Calculated properties

Calculations on the gas-phase dissociative ionization e⁻ + RuCpH → RuH + Cp⁺ + 2 e⁻ with r2SCAN-D4//ωB97X-D3(BJ) (remark: not checked against measurements) yield a 0 K thermochemical limit for the reaction of 11.86 eV. Calculations on the gas-phase ion-pair formation e⁻ + WF5(SH) → WF4(SH)⁺ + F⁻ + e⁻ with r2SCAN-D4//ωB97X-D3(BJ) (remark: not checked against measurements) yield a 0 K thermochemical limit for the reaction of 9.78 eV.